DFT results

Compound  Symmetry  Theory  Result
orthorhombic S2Si  -  r²SCAN+rVV10  mean Bader basin volume (Si) 5.7 Å³; mean Bader basin volume (S) 33.6 Å³
MoNi6Zn  #25  DFT-r2SCAN  quadrupole coupling size (Zn) 1.48 MHz; highest NQR line (Zn) 0.417 MHz
CsF10In3  #51  DFT-HSE06  calculated least direct gap 6.07 eV; calculated band gap with spin-orbit coupling 6.07 eV
LiTl3V2Cl9  C2/m  r²SCAN+U  nearest neighbours (V–Cl) 2.38 Å; nearest neighbours (Li–Cl) 2.52 Å; nearest neighbours (Tl–Cl) 3.37 Å
HfMg2N4Ti  #10  DFT-HSE06  calculated least direct gap 1.56 eV; calculated band gap with spin-orbit coupling 1.54 eV; calculated least direct gap with spin-orbit coupling 1.54 eV
Ag5Mg  #38  DFT-r2SCAN  interband ε2 (0.5 eV) 74; interband ε2 (0.75 eV) 31; interband ε2 (1 eV) 22; interband ε2 (1.25 eV) 17; interband ε2 (1.5 eV) 11; interband ε2 (2 eV) 4.0
La5S8  #82  r²SCAN+rVV10  net magnetic moment 0.08 μB per atom
LaPY2  #166  r²SCAN+rVV10  interband ε2 (0.5 eV) 56; interband ε2 (0.75 eV) 40; interband ε2 (1 eV) 31; interband ε2 (1.25 eV) 20; interband ε2 (1.5 eV) 16; interband ε2 (2 eV) 9.2